First-principles data

| Compound | Space group | System | Method | Remark | Result |
|---|---|---|---|---|---|
| surface-hydroxylated m-ZrO2(-111) (4.5 OH_br/nm²) | - | surface O atom (bonded to H and Zr, and to Si of the adsorbate; donating an H bond to Cl; 0.5 Å above the adsorbate-free surface's top heavy atom) beside reacted SiMe3Cl (split into C3H9Si (on O) and Cl (on Zr)), adsorbate coverage of 0.75 per nm² | r2SCAN on r2SCAN+rVV10 geometries | other products may be lower | Bader charge of O (ground state) -1.50 e; Bader charge of O (with the core hole, counting its charge) -0.91 e |
| hydroxyl-terminated α-Al2O3(0001) at a bridging OH coverage of 15.3 nm⁻² | - | surface O atom (bonded to 2 Al, and to Ru of the adsorbate; accepting an H bond from O; 0.1 Å below the adsorbate-free surface's top heavy atom) beside the adsorbed product of the step O-H* + Ru(EtCp)2 → O-Ru(EtCp)* + EtCpH, adsorbate coverage of 0.73 per nm² | r2SCAN on r2SCAN+rVV10 geometries | the product may have lower forms | Bader charge of O (ground state) -1.46 e; Bader charge of O (with the core hole, counting its charge) -0.87 e |
| a-InGaZnO4 functionalized with OH at 6.9 groups/nm² | - | surface O atom (bonded to 2 H and Zn; donating an H bond to Cl, donating an H bond to O; 0.2 Å below the adsorbate-free surface's top heavy atom) beside reacted HCl (split into Cl (on In) and H (on O)), adsorbate coverage of 0.86 per nm² | r2SCAN on r2SCAN+rVV10 geometries | one small patch, and a learned potential made the glass; the surface is metastable, as it has a lower form; other products may be lower | Bader charge of O (ground state) -1.36 e; Bader charge of O (with the core hole, counting its charge) -1.10 e |
| alpha-quartz SiO2 | - | germanium–aluminum defect pair (Ge_{Si}–Al_{Si}), q = -1 | r²SCAN | - | Bader charge of O (one atom 0.7 Å from the defect's centre) -1.40 e; Bader charge of O (one atom 2.3 Å from the defect's centre) -1.63 e; Bader charge of O (one atom 2.4 Å from the defect's centre) -1.47 e; Bader charge of O (one atom 2.7 Å from the defect's centre) -1.63 e; Bader charge of O (one atom 2.8 Å from the defect's centre) -1.47 e; Bader charge of O (one atom 2.9 Å from the defect's centre) -1.62 e |
| m-HfO2 | - | oxygen–tin defect pair (O_{i}–Sn_{Hf}), q = +2 | r²SCAN | - | Bader charge of O (one atom 1.3 Å from the defect's centre) -0.67 e; Bader charge of O (one atom 1.5 Å from the defect's centre) -0.15 e; Bader charge of O (one atom 1.6 Å from the defect's centre) -1.26 e; Bader charge of O (one atom 2.1 Å from the defect's centre) -1.33 e; Bader charge of O (one atom 2.4 Å from the defect's centre) -1.28 e; Bader charge of Hf (one atom 2.6 Å from the defect's centre) 2.62 e |
| Cu | #225 | bound vacancy–oxygen pair, O in 4-fold Cu coordination | r²SCAN | - | Bader charge of O -1.03 e; Bader volume of O 10.2 Å³ |
| adsorbate-free Si(100) with buckled Si-Si dimers in a p(2×2) arrangement | - | O atom (bonded to C and Ti, and to Si of the surface; one of 2 alike) of intact adsorbed Ti(OMe)4, adsorbate coverage of 0.85 per nm² | r2SCAN on r2SCAN+rVV10 geometries | - | Bader charge of O (ground state) -1.37 e; Bader charge of O (with the core hole, counting its charge) -0.83 e; adsorbate's gain of Bader electrons with the core hole (which overstates the charge transfer) 0.23 |
| beta-Ga2O3 | - | hydrogen–magnesium defect pair (H_{i}–Mg_{Ga}), q = 0, 6-fold coordinated Ga site, host Ga–O bond lengths 1.94–2.07 Å | r²SCAN | - | Bader charge of O (one atom 0.9 Å from the defect's centre) -1.34 e; Bader charge of O (one atom 2.1 Å from the defect's centre) -1.35 e; Bader charge of O (one atom 2.4 Å from the defect's centre) -1.34 e; Bader charge of Ga (one atom 2.4 Å from the defect's centre) 2.00 e; Bader charge of O (one atom 2.6 Å from the defect's centre) -1.35 e; Bader charge of Ga (one atom 2.6 Å from the defect's centre) 1.91 e |